cubic BaRhSb in P213 was studied in r²SCAN+rVV10, where its Bader partial charge averaged over Ba sites equals 1.27 e, its Bader partial charge averaged over Rh sites equals -0.96 e and its Bader partial charge averaged over Sb sites equals -0.31 e.

orthorhombic Ga4SnSe7 in Pmn21 was studied in r²SCAN+rVV10, where its Bader partial charge averaged over Ga sites equals 1.07 e, its Bader partial charge averaged over Sn sites equals 0.95 e and its Bader partial charge averaged over Se sites equals -0.75 e.

Within r2SCAN meta-GGA, orthorhombic HfZr2NiIr2Ga3 in Amm2 is found to have a Bader partial charge averaged over Hf sites of 1.73 e, a Bader partial charge averaged over Zr sites of 1.68 e, a Bader partial charge averaged over Ni sites of -0.89 e, a Bader partial charge averaged over Ir sites of -1.93 e and a Bader partial charge averaged over Ga sites of -0.11 e.

Within r2SCAN meta-GGA, orthorhombic ZnV2O6 in Pbcn is found to have a Bader partial charge averaged over Zn sites of 1.47 e, a Bader partial charge averaged over V sites of 2.34 e and a Bader partial charge averaged over O sites of -1.02 e.